## AsNiY [P6_3mc], fixed YPdAs cell
r²SCAN results
calculated bandgap energy: 0.00 eV

## mercury sulfide [R3m]
revPBE0 results
calculated bandgap energy: 1.13 eV
observed: HgS (α (cinnabar, hexagonal), P3121): band gap 2.0 eV

## ordered Mg0.25Cd0.5Zn0.25Se [Pm], under 1 GPa pressure
evGW@r2SCAN results
calculated bandgap energy: 2.61 eV

## cubic indium nitride, -0.8% (001) biaxial strain
optB88-vdW results
calculated bandgap energy: 0.00 eV
observed: unstrained InN (zincblende, F-43m): band gap 0.61 eV (direct)